Calculated properties

With r2SCAN, we obtain for NiAl (CsCl prototype), Σ3 (112)[1-10] symmetric tilt grain boundary, Ru on Al site (Al substitutional site, 1.3 Å off the boundary plane, 1 solute/0.80 nm²) (remark: not checked against measurements; a lower, rearranged form isn't counted) an E_seg relative to a substitutional site in bulk NiAl (negative if bound) of -0.54 eV.